Calculated properties

When BaCu2O4 in C2/m is calculated with r2SCAN+U, the shear modulus is 26 GPa and the Young's modulus is 67 GPa.
We ran r2SCAN on B2CoMn2 in Cmmm and found that its bulk modulus is 220 GPa.